Calculated properties

[HISS] oxygen vacancy with an added nitrogen atom near the interface of amorphous SiO2 deposited on β-Ga2O3(-201), 1.0 Å on the β-Ga2O3 side of interface 1 (remark: one site in one model; shallow levels aren't counted; the passivant doesn't stay bonded at the defect; includes a wider rearrangement of the stack; probably a metastable form; a more oxidized form may be more stable; its depth differs with its charge): stable charge state at E_F = CBM of β-Ga2O3 = -1 e